{"formula": "interstitial O in amorphous In-Ga-Zn oxide (In:Ga:Zn = 10:1:1)", "case": "at a site where it rests at charge 0 as a peroxide ion, with O bonded to In at 2.23 Å, In at 2.25 Å, and O bonded to Zn at 1.97 Å, In at 2.26 Å, In at 2.41 Å", "xc": "DFT-HSE06", "remark": "a learned potential made the glass; not checked against measurements, and a related check on crystals missed; the RPA puts such levels lower in energy; one site in one model", "transition level below conduction band (0/-2) [eV]": 0.38}